Computed values

compound; symmetry; case; method; remark; ΔEf [eV per atom]
HgHf₂N₂; P4mm; -; DFT-PBE; -; -0.79
In₂CdSe₄; I4̄2m; -; LAK; doubtful: it includes the strain energy of another functional's geometry; -0.79
V₂S₂SeTe; -; ultrathin sheet; DFT-PBE; -; -0.69
Er2V17B3; R-3m; -; DFT-PBE; -; 0.03
GaB₃P₄; Cm; -; PET-MAD-S 1.6 (machine-learned potential); -; -0.34
KZnBi; P4/nmm; -; DFT-PBEsol; -; -0.25
Zr5C2N3; I4/mmm; -; MACE-MPA-0 (machine-learned potential); -; -1.43
GdNiHg2Ga2; Cmcm; -; PBE+U; -; -0.22